Simulation summary

At the MACE-MPA-0 (machine-learned potential) level, rhombohedral Sn$_{3}$Zn$_{2}$O$_{5}$ (space group R-3m) shows a frequency of the lowest Γ-point optical mode (negative values denote imaginary frequencies) of -168.3 cm^-1.
At the PBE+D3(BJ) level, rhombohedral PbSnSb$_{2}$ (space group R3m) (remark: without LO-TO splitting) shows a highest Γ-point phonon frequency of 194 cm^-1.
According to LDA, a nanosheet of bismuth triselenide has a mean in-plane stiffness (2D Young's modulus) of 68.35 N/m.
At the PBE+U level, rhombohedral Rb$_{2}$Mn$_{3}$ZrF$_{12}$ (space group R-3m) shows a maximum site-projected spin moment of 4.670 μB.
At the PET-OMat-S (machine-learned potential) level, Sc3Ta3Cd2 (space group P-4m2) (+2% biaxial strain in the (100) plane) shows an E(ε) − E(0) of 4.400 meV per atom and a mean in-plane stress σ$_{∥}$ (positive = tensile) of 1.801 GPa.
At the PBE+rVV10L level, cubic LiPd$_{2}$As (space group Fm-3m) shows an atomic volume of 14 Å3/atom.
At the PBE0@PBE level, a nanosheet of MgSn$_{2}$O$_{3}$ shows a calculated bandgap of 3.9 eV.
According to MACE-MPA-0 (machine-learned potential), TaNbN2 (space group Imm2) has an atomic volume of 11 Å3/atom.
According to rigid-ion Morse (force field), rutile SnO2 (space group P42/mnm) (-1% biaxial strain in the (001) plane) has an E(ε) − E(0) of 3.112 meV per atom and a mean in-plane stress σ$_{∥}$ (positive = tensile) of -4.221 GPa.
At the HSE06@PBE level, rocksalt cesium fluoride shows a calculated lowest direct bandgap of 7.673 eV.
According to GGA-PBE, trigonal WMo$_{2}$CrN$_{4}$ (space group P3m1) (-1% biaxial strain in the (0001) plane) (remark: doubtful) has an atomic volume of 10 Å3/atom.
At the GLLB-SC level, tetragonal ordered HgCl$_{0.5}$I$_{0.5}$ (space group I4mm) (+3% uniaxial strain along [110], other dimensions held) shows a calculated bandgap of 2.8 eV.